Task: estimate the DFT-r2SCAN result for Pb4Sn3WO13 (R3m).
Answer: energy spacing of the two uppermost valence bands 0.22 eV

Task: estimate the r²SCAN+rVV10 result for K4Y3InS8 (R-3m).
Answer: energy spacing of the two uppermost valence bands 0.00 eV

Task: estimate the DFT-r2SCAN result for BaO9Si3Ti (P-6c2).
Answer: energy spacing of the two uppermost valence bands 0.10 eV

Q: What does DFT-r2SCAN give for NaAg2F3 (Pmmn)?
A: The energy spacing of the two uppermost valence bands is 0.00 eV.

Q: What does r²SCAN+rVV10 give for C28H26N4O6 (P-1)?
A: The energy spacing of the two uppermost valence bands is 0.02 eV.

Task: estimate the DFT-r2SCAN result for Cs2In9Rb (I-4m2).
Answer: energy spacing of the two uppermost valence bands 0.34 eV

Q: What does DFT-r2SCAN give for Li2GaAlSi2O8·2H2O (P2_1)?
A: The energy spacing of the two uppermost valence bands is 0.00 eV.

Task: estimate the r²SCAN+rVV10 result for AlAs3NaSr2 (C2/m).
Answer: energy spacing of the two uppermost valence bands 0.11 eV

Task: estimate the DFT-r2SCAN result for LiPS2Se (C2/m).
Answer: energy spacing of the two uppermost valence bands 0.34 eV

Task: estimate the r²SCAN+rVV10 result for BiLaNa2Te4 (P2/m).
Answer: energy spacing of the two uppermost valence bands 0.07 eV

Q: What does DFT-r2SCAN give for AcHOS (P3m1)?
A: The energy spacing of the two uppermost valence bands is 0.00 eV.

Task: estimate the DFT-r2SCAN result for PmAgCr2O8 (I-4m2).
Answer: energy spacing of the two uppermost valence bands 0.23 eV

Task: estimate the r²SCAN+rVV10 result for C13H9N2O3ReS (P-1).
Answer: energy spacing of the two uppermost valence bands 0.00 eV

Task: estimate the r²SCAN+rVV10 result for C14H16O3 (P21/m).
Answer: energy spacing of the two uppermost valence bands 0.15 eV

Q: What does r²SCAN+rVV10 give for Cs3RhBr6 (C2/m)?
A: The energy spacing of the two uppermost valence bands is 0.00 eV.

Task: estimate the DFT-r2SCAN result for AcF6H3 (R3m).
Answer: energy spacing of the two uppermost valence bands 0.14 eV

Q: What does r²SCAN+rVV10 give for Cd2K2PbTe4 (C2/m)?
A: The energy spacing of the two uppermost valence bands is 0.63 eV.

Task: estimate the DFT-r2SCAN result for Rb2Sr2TeO6 (C2/m).
Answer: energy spacing of the two uppermost valence bands 0.11 eV

Q: What does r²SCAN+rVV10 give for KGaTe3 (P1)?
A: The energy spacing of the two uppermost valence bands is 0.19 eV.

Task: estimate the DFT-r2SCAN result for F2FrHO6S2 (C2/c).
Answer: energy spacing of the two uppermost valence bands 0.00 eV

Task: estimate the r²SCAN+rVV10 result for BiHo2Te6Tl3 (C2/m).
Answer: energy spacing of the two uppermost valence bands 1.03 eV

Task: estimate the DFT-r2SCAN result for zinc indate (Pnma).
Answer: energy spacing of the two uppermost valence bands 0.20 eV

Q: What does DFT-r2SCAN give for AsKO6Ru (P312)?
A: The energy spacing of the two uppermost valence bands is 1.48 eV.

Task: estimate the r²SCAN+rVV10 result for CdCl8Tl6 (Fm-3m).
Answer: energy spacing of the two uppermost valence bands 0.00 eV

Q: What does r²SCAN+rVV10 give for O6Se2Ti (R3)?
A: The energy spacing of the two uppermost valence bands is 0.87 eV.

Q: What does r²SCAN+rVV10 give for C7H14Cl2N6OS2 (P-1)?
A: The energy spacing of the two uppermost valence bands is 0.02 eV.

Q: What does DFT-r2SCAN give for BaF11Y3 (Pmma)?
A: The energy spacing of the two uppermost valence bands is 0.00 eV.

Q: What does r²SCAN+rVV10 give for Br6LiPa (C2)?
A: The energy spacing of the two uppermost valence bands is 0.14 eV.

Q: What does r²SCAN+rVV10 give for RbLiTiCl6 (P312)?
A: The energy spacing of the two uppermost valence bands is 0.00 eV.

Q: What does DFT-r2SCAN give for O6PbSrTe (P-31c)?
A: The energy spacing of the two uppermost valence bands is 0.00 eV.

Q: What does r²SCAN+rVV10 give for Ag3PSe4 (I-42m)?
A: The energy spacing of the two uppermost valence bands is 0.14 eV.

Task: estimate the r²SCAN+rVV10 result for B4F2O5 (C2/m).
Answer: energy spacing of the two uppermost valence bands 0.41 eV